Formula  Symmetry  System  Method  Remark  Result
InGaZnO4  P2/m, #10  Va_Zn-H_i complex, with its cations ordered, net spin 1 μB at charge 0 and 0 μB at charge -1  HSE06 hybrid DFT  one charge is never the lowest (negative U); from an extrapolated curve; such values missed their lab check  reorganisation energy λ for q = 0, starting at the q = -1 equilibrium geometry 1.28 eV; mean number of phonons emitted (Huang–Rhys factor) on relaxing in charge state 0 from the charge -1 geometry 50
the gas-phase ion-pair formation e⁻ + BH2I → BH2⁺ + I⁻ + e⁻  -  -  CCSD(T)//ωB97X-D3(BJ)  not checked against measurements  0 K thermochemical limit for the reaction 8.93 eV
H3PO4-assisted hydrolysis of the Si–O bond in Si(CH3)2(OH)-OSi(OH)3 (a low-k organosilicate cluster model) in aqueous solution  -  3 further explicit waters, etchant at 1 mol/L, associative path  ωB97M-V/SMD//B3LYP-D4  this method missed its lab check; the change with temperature is unreliable  Gibbs free energy barrier at 80 °C (largest rise from the reactants or any preceding minimum) 112.7 kJ/mol; common logarithm of the transition-state theory (TST) rate per bond per second in 1 molar etchant at 80 °C -3.8; Gibbs free energy barrier at 160 °C (largest rise from the reactants or any preceding minimum) 130.8 kJ/mol; common logarithm of the transition-state theory (TST) rate per bond per second in 1 molar etchant at 160 °C -2.8
amorphous mixed oxide of indium, gallium and zinc in the atomic proportions 2:1:2  -  O atom (bonded to 3 In; 3.49 Å from the defect) at an O vacancy holding two H (charge +2; as one H on metal and a hydroxyl; the missing O was bonded to 1 In, 1 Ga and 2 Zn; nearest metals Zn at 1.8 Å, Zn at 2.0 Å, Ga at 2.2 Å, In at 2.9 Å and Zn at 3.3 Å)  r2SCAN meta-GGA  such values missed their lab check; a learned potential made the glass  C_Q (e²qQ/h) of ¹⁷O 4.09 MHz; η (EFG) 0.73
the gas-phase reaction Ru(acac)2(CO)2 → Ru(acac)2(CO) + CO  -  acac: acetylacetonate  r2SCAN+rVV10//PBE0-D3(BJ)  the same calculation in ωB97M-V missed its lab check  ΔH_rxn at 298 K 200.2 kJ/mol
substitutional Ge at the Ti site 1.0 Å below the Si-terminated C54-TiSi2(111) surface  -  axes a < b < c, Ge relaxes off the site  rev-vdW-DF2  this method missed its lab check on pure metals; the clean surface is partly reconstructed  E_sub (Ge replacing Ti, solid Ge and Ti as references) 2.22 eV; ΔE_seg (this site minus the equivalent site at 4.7 Å depth) -2.05 eV
amorphous HfO2/monolayer WSe2 stack  -  O dangling bond (backed by two Hf) (charge -1; 1.6 Å into the amorphous HfO2 from the interface; nearest its centre are O at 0.0 Å, Hf at 2.0 Å and Hf at 2.0 Å) in a stack  PBEsol on HSE06+D3(BJ) geometries  atoms' shifts narrowly missed their lab check; one small model of the interface  initial-state shift in the 3d binding energy of one selenium atom caused by the defect centered 3.5 Å away -0.25 eV; initial-state shift in the 1s binding energy of one oxygen atom caused by the defect centered 3.6 Å away -0.18 eV; defect-induced O 1s XPS binding energy shift in the initial-state approximation, averaged over 2 atoms located 3.7 Å from the center of the defect -0.33 eV; initial-state shift in the 3d binding energy of one selenium atom caused by the defect centered 3.9 Å away -0.12 eV; initial-state shift in the 4f binding energy of one hafnium atom caused by the defect centered 3.9 Å away -0.18 eV; defect-induced O 1s XPS binding energy shift in the initial-state approximation, averaged over 2 atoms located 4.0 Å from the center of the defect -0.31 eV
Sc-substituted polar orthorhombic Hf0.5Zr0.5O2 with Sc on 6.25% of cation sites and 1.56% of the O sites vacant to compensate it  -  (001) film at +2% biaxial strain, one quasi-random Hf15Zr15Sc2O63 cell, uniform polarization reversal with oxygen crossing the cation planes, through Pbcm  r2SCAN+rVV10  this method missed its lab check; real films switch at far lower fields  Ec,int from the path's maximum slope, forward direction 16.4 MV/cm; backward-switching intrinsic Ec, from the steepest gradient of the energy–polarization path 15.9 MV/cm
amorphous oxide of In and Ga in the atomic ratio 3:1  -  O atom (neighbours Ga at 1.88 Å (which has 5 O), In at 2.13 Å (4 O), In at 2.15 Å (7 O); 3.18 Å from the defect) at interstitial H (charge -1; as H on metal; nearest metals In at 1.8 Å, In at 2.0 Å, Ga at 3.3 Å, Ga at 3.4 Å and Ga at 3.5 Å)  r2SCAN meta-GGA  such values missed their lab check; a learned potential made the glass; usually not the lowest form at this charge; includes a lasting rearrangement of the glass  C_Q (e²qQ/h) of ¹⁷O 5.05 MHz; η (EFG) 0.27
zinc-blende Si0.5Ge0.5  -  Cu_i center, an ordered alloy, charge 0, spin 1/2, about Td symmetry, nucleus: Ge with 4 Si at 2.40 Å, 4.81 Å from the atom with the most spin, mean of 4 alike  HSE06 hybrid DFT  probably depends on the cell's size; the isotropic part lacks core polarization  principal HFCC A(⁷³Ge), smallest in magnitude -7.63 MHz; intermediate-magnitude principal value of the ⁷³Ge hyperfine tensor -7.63 MHz; ⁷³Ge A-tensor eigenvalue of largest magnitude -7.94 MHz
surface reaction C2H5* → C2H4* + H* on the Si-terminated PtSi(011) surface (axes b < a < c)  -  -  rev-vdW-DF2  this method missed its lab check  forward activation barrier from the adsorbed reactant 1.56 eV
RuH(PF3)3 on CsCl-structured RuSi(110), mixed Ru/Si termination  -  -  optB88-vdW//rev-vdW-DF2  the same calculation in rev-vdW-DF2 missed its lab check  formation energy relative to Ru(s), HF(g), PH3(g) and H2(g) -8.32 eV